Simulation summary

PBEsol run on Cu3V (Pm-3m, No. 221) finished: stiffness matrix element C12 = 136.9 GPa, stiffness matrix element C44 = 79.08 GPa, largest on-site spin moment = 2.081 μB, Hill-averaged Poisson ratio = 0.351, polycrystalline longitudinal elastic wave velocity vl = 5.227 km s⁻¹, polycrystalline shear wave velocity = 2.504 km s⁻¹
PBEsol run on infinite-layer SrCuO2 (P4/mmm) finished: density of states N(E) averaged over approximately EF ± 0.2 eV = 0.181 states/eV per atom, mean Fermi speed = 6.646 10⁵ m/s
r²SCAN run on hexagonal-diamond germanium, uniaxial strain ε = -1% along [1-100] finished: lowest Γ-point phonon frequency excluding acoustic modes (imaginary reported as negative) = 55.68 1/cm
AM05 run on In3PAsSb (C2221) finished: volume = 29 Å3/atom
r²SCAN run on GaIn3O6 (R3, No. 146) finished: static εr = 13
r²SCAN run on GeSi2 (I-4m2, No. 119), uniaxial strain ε = -1.2% along [001] finished: elastic strain energy = 1.201 meV/atom, axial stress under uniaxial loading (tensile positive) = -1.474 GPa
HSE06 run on W4La2SiGe3C2 (I4mm, No. 107), under uniaxial strain of +1.6% in the [110] direction, other dimensions fixed finished: density of states N(E) averaged over approximately EF ± 0.4 eV = 0.301 states/eV per atom, elastic strain energy = 5.591 meV/atom, axial stress under uniaxial loading (tensile positive) = 6.534 GPa
HSE06 run on Au6PdCd (I4/mmm, No. 139) finished: formation energy = -0.2 eV/atom
PBEsol+DMFT run on MoWSi2 (P21/m, No. 11) finished: highest long-lived on-site d-electron moment in the paramagnetic (PM) phase = 0.055 μB, maximum short-time (τ = 0) d-shell moment = 1.693 μB, quasiparticle mass renormalization = 1.044
TASK run on Cd2Mg2S3Se (P3m1, No. 156) finished: hole effective mass mh* harmonically averaged over directions = 0.571 m₀
r²SCAN run on Fr2ScInI6 (Fm-3m) finished: volume = 48 Å3/atom
HLE17 run on TiBr2 (titanium(II) bromide) (R3m, No. 160) finished: calculated minimum direct band gap = 0.715 eV
EAM (force field) run on Al6CuTi (P4/mmm, No. 123) finished: stiffness matrix element C44 = 39.02 GPa, Hill-averaged Poisson ratio = 0.323
MACE-MPA-0 (machine-learned potential) run on Zr8Pt2CuNi (I4/mmm) finished: formation energy = -0.5 eV/atom
vdW-DF3-opt2 run on W3Mo3Nb4Ta2 (I4/mmm, No. 139) finished: formation energy = -0.1 eV/atom
PBEsol run on PtRuW2 (P4/mmm, No. 123) finished: formation energy = -0.2 eV/atom